Crystal; Case; Method; Remark; Br 3d5/2 core-level binding energy (CLBE, from the surface's pre-adsorption vacuum level, aligned to one measured peak) [eV]
bare In0.5Ga0.5As(110); Br atom (bonded to In of the surface) of reacted HBr (split into Br (on In) and H (on As)), coverage 0.69 per nm²; r2SCAN ΔSCF on r2SCAN+rVV10 geometries; "its lab check passed, but had no case like this; the alloy is an ordered stand-in; other products may be lower"; 72.86
clean m-ZrO2(-111); Br atom (bonded to H, and to Zr of the surface) of intact adsorbed HBr, surface coverage 0.75 nm⁻²; HSE06 ΔSCF on r2SCAN+rVV10 geometries; "its lab check passed, but had no case like this; at best metastable, as a reacted form is lower"; 76.80